First-principles data

We ran DFT-r2SCAN on Ga12InMg3 (P4/mmm, no. 123) and found that its real dielectric function ε_1(633 nm) is -50 and its dielectric loss factor ε″ at 633 nm wavelength is 21.
When Li5SbO5 (C2/m, no. 12) is calculated with DFT-r2SCAN, the 46 component of the elastic stiffness tensor in Voigt notation is 10.9 GPa.
When SnInF5 (Immm, no. 71) is calculated with DFT-r2SCAN, the 11 component of the elastic stiffness tensor in Voigt notation is 171 GPa, the 12 component of the elastic stiffness tensor in Voigt notation is 50.2 GPa, the 13 component of the elastic stiffness tensor in Voigt notation is 17.7 GPa, the 22 component of the elastic stiffness tensor in Voigt notation is 85.9 GPa, the 23 component of the elastic stiffness tensor in Voigt notation is 14.6 GPa and the 33 component of the elastic stiffness tensor in Voigt notation is 220 GPa.
We ran DFT-r2SCAN on La4Pt3Cu (Pm) and found that its interband imaginary permittivity ε″ at 3 eV is 12 and its interband imaginary permittivity ε″ at 5 eV is 8.2.
We ran DFT-r2SCAN on Zr5MgN6 (C2/m, no. 12) and found that its DOS(E_F) is 0.26 per eV per atom.
When C16H18CuO10 (P-1, no. 2) is calculated with r2SCAN+rVV10, the 44 component of the elastic stiffness tensor in Voigt notation is 24.3 GPa, the 55 component of the elastic stiffness tensor in Voigt notation is 5.8 GPa, the 66 component of the elastic stiffness tensor in Voigt notation is 7.7 GPa, the 14 component of the elastic stiffness tensor in Voigt notation is -3.5 GPa, the 15 component of the elastic stiffness tensor in Voigt notation is -1.8 GPa and the 16 component of the elastic stiffness tensor in Voigt notation is 0.1 GPa.
We ran DFT-r2SCAN on InAu4Zr (Cmmm, no. 65) and found that its main component V_zz of the EFG tensor at Zr is -8.05 ×10²¹ V/m², its zirconium electric field gradient (EFG) asymmetry parameter is 0.08, its abs(C_Q) for Zr is 34.2 MHz, its highest Zr NQR frequency is 10.3 MHz, its main component V_zz of the EFG tensor at In is 2.26 ×10²¹ V/m² and its indium electric field gradient (EFG) asymmetry parameter is 0.90.
When ScN2H6Cl3 (P-1, no. 2) is calculated with r2SCAN+rVV10, the Cl 3p electron count per atom (filled states) is 5.5 and the normalized first moment of the occupied Cl 3p projected density of states about the VBM is -1.11 eV.